DFT results

| Formula | System | Functional | Remark | Result |
|---|---|---|---|---|
| Ir at an Mo site in a-MoN | avg. over sites | RPBE on r2SCAN geometries | not checked against measurements; a learned potential made the glass; some hops don't start from their lowest state; some hops end in hardly any well; sites were chosen for an easy hop of the host's atom | Em into a neighbouring V_Mo 1.07 eV |
| Cu at an Mo site in a-Mo2C | avg. over sites | PBEsol on r2SCAN geometries | not checked against measurements; a learned potential made the glass; some hops end in hardly any well; sites were chosen for an easy hop of the host's atom | Em into a neighbouring V_Mo 0.45 eV; vacancy-hop activation energy relative to Mo self-diffusion (migration barrier difference minus binding energy) -0.60 eV |